Computed values

When Ir2Pd (P-3m1) is calculated with DFT (LDA), the rigidity modulus is 161 GPa and the Young's modulus of elasticity is 416 GPa. We ran DD-r2SCANH with spin-orbit coupling on BaSr2CuSbTe2 (P63/mmc) and found that its energy by which the lowest direct gap exceeds the band gap with the DD-r2SCANH functional is 0.75 eV. We ran DFT-r2SCAN on Co2NiBeSi4 (R-3m) and found that its magnetic moment per atom is 0.00 μB/atom. When BaZnGe (P-6m2) is calculated with DFT-r2SCAN, the magnetic moment per atom is 0.00 μB/atom. We ran DFT-r2SCAN on Sr2MgGeO5 (Ima2) and found that its calculated VBM–CBM gap is 1.82 eV. When Mg2TaN3 (P21/c) is calculated with DFT-PBEsol, the ionisation energy of a hydrogen-like donor is 3.3 meV, the donor Bohr radius is 46.5 Å and the static permittivity εs in the screened Coulomb potential of a point charge is 47.0. When ThMg26B54 (P6/mmm) is calculated with DFT-r2SCAN, the V/N is 9.8 Å3/atom. We ran DD-r2SCANH with spin-orbit coupling on ZnAlSbTe (Pmn21) and found that its calculated VBM–CBM gap is 2.15 eV. We ran DFT-r2SCAN on CaNd4Sb4Te (I4/mmm) and found that its density ρ is 6.23 g cm⁻³, its energy relative to the most stable decomposition products is 19 meV per atom and its density of states at the Fermi level is 0.09 per eV per atom. We ran r2SCAN+rVV10 on K3LiCaCl6 (R-3c) and found that its V/N is 26.3 Å3/atom. When In2AlAs3 (C2221) is calculated with r2SCAN+rVV10, the V/N is 26.1 Å3/atom. When H_i in Zn3BeTe4 (P-43m) is calculated with r2SCAN+rVV10, against HSE06's band edges, the EC − ED is 1.94 eV, the acceptor level position above Ev is 0.83 eV, the ionization energy of the deepest defect level, measured from the nearer band edge is 0.83 eV and the H⁺ interstitial formation energy at the valence band edge is 1.35 eV. We ran r2SCANh on La8Ga16O35Se (C2) and found that its enthalpy of formation is -2.58 eV per atom. We ran DFT-HSE06 on Al2O3 (Pbcn) and found that its calculated minimum direct band gap is 7.50 eV. Measurements on Al2O3 (hR10, R-3c) find a band gap of 8.7 eV (ceramic, >99% purity). We ran DFT-r2SCAN on ZnIr2S4 (Fd-3m) and found that its enthalpy of formation is -0.64 eV per atom. We ran DFT-r2SCAN on HgMo3Te3 (P63/m) and found that its enthalpy of formation is -0.21 eV per atom.